Simulation summary

We ran DFT-r2SCAN on the recoil ejection of HCl from the surface of hydroxylated monoclinic HfO2(001), with 7.6 bridging OH per nm², then modified (added HCl: 7.6 per nm²) (kick along the outward normal to the group HCl as a whole, which has no covalent bonds to the surface and whose Cl is outermost, 1.06 nm² cell at 0 K) (remark: on a coarse k-mesh that may miss the band edges) and found that its calculated band gap of the slab (before the kick) is 4.43 eV.